DFT results

crystal  case  theory  remark  thermochemical threshold energy at 0 K [eV]
the gas-phase dissociative ionization e⁻ + ZnEt(nBu) → ZnEt⁺ + nBu + 2 e⁻  -  ωB97M-V//ωB97X-D3(BJ)  not checked against measurements  9.86
the gas-phase dissociative electron attachment e⁻ + W(SiMe3)F5 → W(SiMe3)F4 + F⁻  -  PBE0-D3(BJ)//ωB97X-D3(BJ)  not checked against measurements  0.99
reaction BOCl2(g) + e⁻ → BOCl⁺(g) + Cl⁻(g) + e⁻  -  ωB97M-V//ωB97X-D3(BJ)  not checked against measurements  9.84
gas-phase dissociative ionization e⁻ + AlCl(NEtMe) → AlCl⁺ + NEtMe + 2 e⁻  -  PBE0-D3(BJ)//ωB97X-D3(BJ)  not checked against measurements  11.03
gas-phase dissociative ionization e⁻ + MoCl5(OMe2) → MoCl4(OMe2) + Cl⁺ + 2 e⁻  -  PBE0-D3(BJ)//ωB97X-D3(BJ)  not checked against measurements  14.76
gas-phase dissociative ionization e⁻ + 1-C4F8 → CF2CFCF2CF2⁺ + F + 2 e⁻  parent molecule: octafluoro-1-butene  r²SCAN-D4//ωB97X-D3(BJ)  -  13.68
MoHCl3⁺ formation from gas-phase MoH2Cl3 (e⁻ + MoH2Cl3 → MoHCl3⁺ + H + 2e⁻)  -  ωB97M-V//ωB97X-D3(BJ)  not checked against measurements  10.90
gas-phase dissociative electron attachment e⁻ + guan → CH3CHNC(N(CH3)2)NCH(CH3)2⁻ + CH3  parent molecule: the neutral radical of the N,N'-diisopropyl-2-dimethylamidoguanidinato ligand  B2GP-PLYP-D3(BJ)//ωB97X-D3(BJ)  not checked against measurements  0.87
the gas-phase ion-pair formation e⁻ + Si(OMe)2(OEt) → Si(OMe)2⁺ + OEt⁻ + e⁻  -  PBE0-D3(BJ)//ωB97X-D3(BJ)  not checked against measurements  9.71
WFCl4 + F⁺ + 2e⁻ channel in the electron ionization of gas-phase WF2Cl4  -  B2GP-PLYP-D3(BJ)//ωB97X-D3(BJ)  not checked against measurements  21.37
the gas-phase dissociative electron attachment e⁻ + GeFI → GeI + F⁻  -  ωB97M-V//ωB97X-D3(BJ)  not checked against measurements  1.93
gas-phase dissociative ionization e⁻ + TaF4(OSiMe3) → TaF3(OSiMe3)⁺ + F + 2 e⁻  -  PBE0-D3(BJ)//ωB97X-D3(BJ)  not checked against measurements  12.24
the gas-phase dissociative ionization e⁻ + CuCl → Cu⁺ + Cl + 2 e⁻  -  CCSD(T)//ωB97X-D3(BJ)  not checked against measurements  11.48
e + MoCl2(OH) → OH + MoCl2+ + 2e (dissociative ionization, gas phase)  -  r²SCAN-D4//ωB97X-D3(BJ)  not checked against measurements  12.79
gas-phase dissociative ionization e⁻ + SiEt(NMe2)2 → Si(NMe2)2 + C2H5⁺ + 2 e⁻  -  B2GP-PLYP-D3(BJ)//ωB97X-D3(BJ)  not checked against measurements  9.64
gas-phase dissociative ionization e⁻ + RhCp(NMe3) → Rh(NMe3) + Cp⁺ + 2 e⁻  -  PBE0-D3(BJ)//ωB97X-D3(BJ)  not checked against measurements  11.69